Computed values

At the PET-OMat-S (machine-learned potential) level, rhombohedral IrCoNiPdSi₈ [R3m, no. 160] shows an elastic constant C44 of 42.94 GPa.

At the MACE-MPA-0 (machine-learned potential) level, tetragonal AuCuFe₂Bi₂ [P4̄m2, no. 115] (remark: doubtful: it relaxed to a cell whose proportions differ from the given one's by over 8%) shows an elastic constant C44 of 31.69 GPa.